Simulation summary

formula, symmetry, theory, remark, formation energy from the elements [eV atom⁻¹]
Zr2BN, Cmcm, rev-vdW-DF2, doubtful: it includes the strain energy of another functional's geometry, -1.42
NiBiO4, I4_1md, DFT-PBEsol, -, -0.81
Li3Sn, Fm-3m, DFT-HSE06, doubtful: it includes the strain energy of another functional's geometry, -0.40
CoPtSi, P4/nmm, DFT-r2SCAN, -, -0.48
Y3In4Al2, C2/m, PET-OMat-S (machine-learned potential), -, -0.45
GePbC, I4_1md, DFT-r2SCAN, -, 0.93
ordered AuCNSe0.5S0.5, Pm, DFT-r2SCAN, doubtful: it includes the strain energy of another functional's geometry, 0.40
IrCuO4, Cmmm, vdW-DF, doubtful, -0.85
TaCu, Pm-3m, DFT (LDA), -, 0.20
Mg2SnGe2O8, C2/m, DFT-HSE06, -, -2.05
stannite Cu2CdSnSe4, -, PET-MAD-S 1.6+D3(BJ) (machine-learned potential), -, -0.43
LiAgGa2Sn2Se8, Imm2, PET-OMAD-S (machine-learned potential), -, -0.46